oxidation of the Si–Ge linkage in the SiGe model compound Si(OH)2F–GeH3 with AcOOH in H2O, 3 further explicit waters, etchant at 1 mol/L, multistep oxidation by ωB97M-V/SMD//B3LYP-D4 (remark: this method missed its lab check; ωB97M-V's barriers for Ge and SiGe are far above those from measured etch rates) => ΔG‡ at 25 °C (maximum rise in G from the reactants or any prior minimum) 68.2 kJ mol⁻¹, log10 of the Eyring rate constant per bond (s⁻¹) at 25 °C and 1 M etchant 0.8, base-10 logarithm of the second-order rate constant per bond in L/(mol·s) from the Eyring equation at 25 °C and infinite dilution 0.8
wurtzite GaN, As–vacancy complex (As_N–Va_Ga), charge -3 by r²SCAN => mean Bader charge on 2 Ga atoms at 3.7 Å from the defect centre 1.61 e
alpha-quartz SiO2 [P3221], Hf on Si's site next to Hf on Si's site, charge +1, spin 1/2, about C1 symmetry, nucleus: Si with 4 O at 1.60 to 1.61 Å, 3.29 Å from the atom with the most spin by HSE (remark: the isotropic part lacks core polarization) => smallest-magnitude principal value of the ²⁹Si hyperfine tensor 1.00 MHz, ²⁹Si A-tensor principal component of second-largest magnitude 2.15 MHz, ²⁹Si HF tensor principal value Aii (largest in magnitude) 2.35 MHz
c-In2O3, Er dopant on an In site, C2-symmetric In site, charge +2, no free-carrier scattering by PBEsol (partly with r2SCAN force constants) + T-matrix and Boltzmann transport (remark: the same calculation in r2SCAN missed its lab check on dopants that give free carriers; the defect's scattering is probably a little low) => defect concentration for a 10% reduction in lattice thermal conductivity at 300 K 4.2e+19 cm⁻³, defect concentration for a 50% reduction in lattice thermal conductivity at 300 K 7.8e+20 cm⁻³
β-Si3N4(0001) with 6.0 NH2/nm² and 6.0 NH/nm², band of the scissor of NH2 bonded to Si (4 modes per cell) at the reacting site after the step N-H* + HfI4 → N-HfI3* + HI, 1.5 nm² cell by rev-vdW-DF2 (remark: not checked against measurements; the product may have lower forms) => integrated IR absorption intensity per cell, polarised along the surface normal 63 km/mol
N-adatom-decorated InN(0001)-(2×2) covered with H apart from the reacting site, reaction C2H5* + H* → C2H6(g) (recombinative desorption) at an adatom and the nearest rest atom (N-C2H5 and In-H), 1.30 nm² cell by r2SCAN+rVV10 => Bader partial charge of the reacting indium atom at the transition state 1.43 e, Bader partial charge of the reacting nitrogen atom at the transition state -1.25 e, Bader partial charge of the reacting hydrogen atom at the transition state -0.32 e, Bader partial charge of the reacting carbon atom at the transition state 0.04 e
Si3H8(ads) → SiH3SiHSiH3(ads) + H(ads) on TiSi2(111) (C54 phase, Si termination, I precoverage 5.9 nm⁻²), 1.36 nm² cell by optB88-vdW//rev-vdW-DF2 (remark: the same calculation in rev-vdW-DF2 missed its lab check on clean surfaces' barriers; the layer has a lower arrangement that the search missed) => apparent activation barrier, referenced to the gas-phase reactant 0.62 eV
Nb4N3 [I4/mmm, #139], Os dopant on a N site, the lowest of the inequivalent sites, rich limits set by the pure elements or spontaneous vacancies, ignoring other compounds by RPBE on r2SCAN geometries (remark: not checked against measurements) => Os impurity formation energy in the Nb-rich limit, referenced to bulk Os 5.48 eV, Os impurity formation energy in the N-rich limit, referenced to bulk Os 7.31 eV
rock salt-type GaN:Mg,W (12.5% Mg, 4.17% W, relative to all cations), stress-free, one quasi-random Ga40Mg6W2N48 cell by HSE06 on r2SCAN+rVV10 geometries (remark: this method missed its lab check) => calculated electronic band gap (counting any defect levels) 2.41 eV
gaseous Sb(SiH3), name: (silyl)antimony by binary-encounter-Bethe (BEB) theory on G0W0 levels//ωB97X-D3(BJ) (remark: not checked against measurements) => kiz (Maxwellian, Te = 2 eV) 7.5e-16 m³/s, kiz (Maxwellian, Te = 3 eV) 4.7e-15 m³/s, kiz (Maxwellian, Te = 5 eV) 2.4e-14 m³/s, kiz (Maxwellian, Te = 10 eV) 9.8e-14 m³/s
non-crystalline Ga-Zn oxide of metal composition Ga:Zn = 1:5, O atom (bonded to 1 Ga and 2 Zn; 3.09 Å from the defect) at an O vacancy holding two H (charge +2; as one H on metal and a hydroxyl; the missing O was bonded to 4 Zn; nearest metals Zn at 1.9 Å, Zn at 2.0 Å, Zn at 2.4 Å, Zn at 2.7 Å and Zn at 3.5 Å) by HSE06 on r2SCAN geometries (remark: such values missed their lab check; a learned potential made the glass) => oxygen-17 quadrupolar coupling C_Q 5.53 MHz
HfB2 [P6/mmm], dissolved Cr, rich limits set by the pure elements or spontaneous vacancies, ignoring other compounds by r²SCAN (remark: this method missed its lab check; may not be converged with the cell's size; this route is in doubt) => equilibrium activation energy for diffusion by the Hf vacancy mechanism, relative to its most stable site (Hf-rich limit) 10.12 eV, equilibrium activation energy Q for diffusion via Hf vacancies in the B-rich limit, measured from its lowest-energy site 6.91 eV
WSi2 (C11b), (103)[010] symmetric tilt GB, Ti on Si site, one solute atom per 1.00 nm² by GGA-PBEsol (remark: not checked against measurements) => ΔW_sep per solute atom (Rice-Wang), solute at the most stable site of either fracture surface, negative for embrittlement 0.08 eV
c-Si, Au–Fe complex (Au_Si–Fe_i), charge +1, spin 1, about Cs symmetry, nucleus: Si with 4 Si at 2.35 to 2.36 Å, 4.94 Å from the atom with the most spin by r2SCAN on HSE06 geometries (remark: may be spin-contaminated) => Voronoi spin population of the atom -0.020 electrons
a-Hf2Si2O5N2, one N2 molecule by PBE0-D3(BJ) on r2SCAN+rVV10 geometries (remark: not checked against measurements; a learned potential made the glass) => insertion energy at the most favorable site (from the gas phase, negative when bound, median across 5 cells) 0.14 eV
gaseous SbMe2(NEtMe)⁺, doublet, cation of: (ethylmethylamido)dimethylantimony by ωB97X-D3(BJ) => distance from central Sb to ligand C 2.120 Å, Sb–N distance 2.111 Å, carbon–antimony–carbon angle 97 °, smallest angle between Sb–C and Sb–N bonds at the same Sb atom 94 °, widest C–Sb–N angle 95 °
3C-SiC, Ag dopant on a Si site, 3C polytype, charge 0, spin 3/2, about Td symmetry, nucleus: Si with 4 C at 1.88 to 1.89 Å, 5.34 Å from the atom with the most spin, mean of 12 alike by HSE => Voronoi spin population of the atom -0.001 electrons, site-projected net spin of p character (PAW sphere) -0.001 electrons
aqueous cleavage of the Si-O bond of Si(CH3)2-O in the ring Si(CH3)2O(SiH2O)3 (a cluster model of a low-k organosilicate) by HF, 3 further explicit waters, etchant at 1 mol/L, associative path by LC-ωPBE-D3(BJ)/SMD//B3LYP-D4 (remark: this method missed its lab check; the change with temperature is unreliable) => log10 of the Eyring rate constant per bond (s⁻¹) at 80 °C and 1 M etchant -3.4
isolated slab with 8 metal-atom layers built from bulk ferroelectric Pca21 HfO2 in the (101) orientation, polar axis c, with 3 H2O taken up on each face and 1 × (H⁺ taken off on the positive face and H⁺ added on the negative face) per 36 Å² cell by PBEsol on r2SCAN+rVV10 geometries (remark: not checked against measurements; the bare film is only metastable) => ΔE_ads per cell for H2O on the clean film (negative for exothermic adsorption) -9.822 eV
2H-AlN, B–Y complex (B_Al–Y_Al), charge -1, spin 1/2, about Cs symmetry, nucleus: N with 1 B at 1.52 Å, 2 Al at 1.86 Å and 1 Y at 2.17 Å, 1.52 Å from the atom with the most spin by r2SCAN on HSE06 geometries => Voronoi spin population of the atom 0.045 electrons
reaction MoO2(acac)2* → MoO2(CH3C(O)CHC(CH2)O)(acac)* + H* on Mo(321) precovered with 1.2 acac per nm², 1.67 nm² cell, acac: acetylacetonate by optB88-vdW//rev-vdW-DF2 (remark: the same calculation in rev-vdW-DF2 missed its lab check on clean surfaces' barriers) => activation barrier relative to the adsorbed reactant 0.55 eV, apparent activation barrier, referenced to the gas-phase reactant -5.56 eV
gaseous SnMe2Et, name: ethyldimethyltin by G0W0@ωB97X-D3(BJ)//ωB97X-D3(BJ) (remark: not checked against measurements) => ionisation energy of occupied level 1, counted from the highest, degenerate levels grouped 7.4 eV, ionisation energy of occupied level 2, counted from the highest, degenerate levels grouped 9.4 eV, ionisation energy of occupied level 3, counted from the highest, degenerate levels grouped 9.8 eV, ionisation energy of occupied level 4, counted from the highest, degenerate levels grouped 10.2 eV, ionisation energy of occupied level 5, counted from the highest, degenerate levels grouped 12.6 eV, ionisation energy of occupied level 6, counted from the highest, degenerate levels grouped 13.0 eV
non-crystalline Ga-Zn oxide of metal composition Ga:Zn = 2:1, O atom (bonded to 3 Ga; 3.86 Å from the defect) at interstitial H (charge -1; as a hydroxyl; nearest metals Ga at 2.4 Å, Zn at 2.5 Å, Zn at 2.7 Å, Ga at 3.2 Å and Ga at 3.2 Å) by HSE06 on r2SCAN geometries (remark: such values missed their lab check; a learned potential made the glass; metals trap two of the electrons) => oxygen-17 quadrupolar coupling C_Q 6.89 MHz
ZrN [Fm-3m, #225], Fe at an interstitial site by RPBE on r2SCAN geometries (remark: not checked against measurements) => solution energy of Fe relative to bulk Fe 6.28 eV